{"compound": "hexagonal TaGe", "space_group": "P6₃/mmc, hexagonal", "method": "SCAN", "electronic density of states near the Fermi level (within about 0.2 eV) [states/eV per atom]": 0.776, "mean Fermi velocity ⟨vF⟩ [10⁵ m/s]": 4.439}
{"compound": "C15 Cr₂Nb", "system": "+2% (111) biaxial strain, out-of-plane dimension fixed", "method": "PBEsol", "electronic density of states near the Fermi level (within about 0.2 eV) [states/eV per atom]": 1.100, "E_strained − E_unstrained [meV per atom]": 18.03, "mean in-plane stress (negative in compression) [GPa]": 10.13}
{"compound": "trigonal SnSi₃C₂Ge₂", "space_group": "P3m1, trigonal", "method": "PBEsol", "electronic density of states near the Fermi level (within about 0.2 eV) [states/eV per atom]": 0.218}
{"compound": "trigonal ZrHfIn₂Si₂", "space_group": "P3̄m1, trigonal", "system": "at 4 GPa", "method": "PBE", "electronic density of states near the Fermi level (within about 0.2 eV) [states/eV per atom]": 0.694}
{"compound": "monoclinic VZrC₂", "space_group": "C2/m, monoclinic", "system": "+1.6% [100] uniaxial strain", "method": "RPBE", "electronic density of states near the Fermi level (within about 0.2 eV) [states/eV per atom]": 0.449}
{"compound": "high-temperature Ir₂LaSi₂", "system": "+2% [001] uniaxial strain", "method": "PBE", "remark": "doubtful", "electronic density of states near the Fermi level (within about 0.2 eV) [states/eV per atom]": 0.623}
{"compound": "cubic In₃HfN₄", "space_group": "Pm3̄m, cubic", "method": "r²SCAN+SOC", "electronic density of states near the Fermi level (within about 0.2 eV) [states/eV per atom]": 0.256}
{"compound": "rhombohedral dimolybdenum nitride (Mo₂N)", "space_group": "R3̄m, rhombohedral", "method": "PBEsol", "electronic density of states near the Fermi level (within about 0.2 eV) [states/eV per atom]": 0.561, "mean Fermi velocity ⟨vF⟩ [10⁵ m/s]": 4.162}